With PBEsol ΔSCF on r²SCAN+rVV10 geometries, we obtain for an F atom (bonded to Si, and to Zr of the surface; F-Si 1.80 Å, F-surface Zr 2.22 Å) of intact adsorbed SiF4 on clean m-ZrO2(-111) (surface concentration Γ = 0.75 nm⁻²) (remark: not checked against measurements; at best metastable, as a reacted form is lower) a core-level F 1s binding-energy shift (relative to F bonded to Si in gaseous SiF4) of -3.99 eV.
With HSE06 ΔSCF on r²SCAN+rVV10 geometries, we obtain for an F atom (bonded to Ta, and to Al of the surface) of intact adsorbed TaF5 on amorphous Al2O3 with 7.2 OH per nm² (coverage 0.90 per nm²) (remark: not checked against measurements; one small patch, and a learned potential made the glass; the surface is metastable, as it has a lower form; a bond of the surface opens) a core-level F 1s binding-energy shift (relative to F bonded to Ta in gaseous TaF5, a mean over 5 such atoms) of -2.93 eV.
With HSE06 ΔSCF on r²SCAN+rVV10 geometries, we obtain for an F atom (bonded to C, and to Hf of the surface) of intact adsorbed CH3F on amorphous HfO2 with 6.7 OH per nm² (coverage 0.84 per nm²) (remark: not checked against measurements; one small patch, and a learned potential made the glass) a core-level F 1s binding-energy shift (relative to F bonded to C in gaseous CH3F) of -0.57 eV.
With PBEsol ΔSCF on r²SCAN geometries, we obtain for a B(Mg)-F(O) pair in periclase (MgO) (charge +2, atom: F with 5 Mg at 2.08 to 2.20 Å, part of the defect) (remark: such values missed their lab check, which had only other elements) a core-level F 1s binding-energy shift (relative to F on O's site at charge +1) of -0.12 eV.
With r²SCAN ΔSCF, we obtain for F on N's site next to Zn on Ga's site in wurtzite GaN in P63mc (charge -1, atom: F with 2 Ga at 1.89 to 2.14 Å and 1 Zn at 2.08 Å, part of the defect) (remark: such values missed their lab check, which had only other elements) a core-level F 1s binding-energy shift (relative to F on N's site at charge +2) of -2.67 eV, an initial-state part of the F 1s shift (relative to F on N's site at charge +2) of -2.86 eV and a final-state (screening) part of the F 1s shift (relative to F on N's site at charge +2) of 0.19 eV.
With PBEsol ΔSCF on r²SCAN+rVV10 geometries, we obtain for an F atom (bonded to Mo; F-Mo 1.84 Å; one of 2 alike) of intact adsorbed MoF6 on clean anatase TiO2(101) (surface concentration Γ = 0.86 nm⁻²) (remark: not checked against measurements; at best metastable, as a reacted form is lower) a core-level F 1s binding-energy shift (relative to F bonded to Mo in gaseous MoF6) of -2.82 eV.
Calculations on an F atom (bonded to Ti; one of 2 alike) of intact adsorbed TiF4 on Ru(0001)-(2×2) with 0.25 ML of O in hcp sites (surface concentration Γ = 0.99 nm⁻²) with r²SCAN ΔSCF on r²SCAN+rVV10 geometries (remark: not checked against measurements; a bond of the surface opens) yield a core-level F 1s binding-energy shift (relative to F bonded to Ti in gaseous TiF4, after adding the adsorbate-free surface's work function) of -4.06 eV, an initial-state part of the F 1s shift (relative to F bonded to Ti in gaseous TiF4, after adding the adsorbate-free surface's work function) of -1.39 eV and a final-state (screening) part of the F 1s shift (relative to F bonded to Ti in gaseous TiF4, after adding the adsorbate-free surface's work function) of -2.67 eV.
With HSE06 ΔSCF on r²SCAN+rVV10 geometries, we obtain for an F atom (in F3Si; bonded to Si; one of 3 alike) of reacted SiF4 (split into F3Si (on Ge) and F (on Si)) on bare Si0.5Ge0.5(100), with buckled dimers (p(2×2)) (coverage 0.82 per nm²) (remark: not checked against measurements; one random arrangement of the alloy; other products may be lower) a core-level F 1s binding-energy shift (relative to F bonded to Si in gaseous SiF4) of -2.94 eV.